DFT results

Task: estimate the r2SCAN+rVV10 result for a surface W atom (bonded to 10 W, and to N of the adsorbate; 0.1 Å above the adsorbate-free surface's top heavy atom; one of 2 alike) beside reacted Sn(NMe2)4 (split into C4H12N2Sn (on W) and 2 × C2H6N (on W)) on bare W(110) (coverage 0.88 per nm²) (remark: other products may be lower).
Answer: minimum W–W bond length 2.69 angstrom, longest W–W bond length 3.18 angstrom and W–N bond length to the adsorbate 2.15 angstrom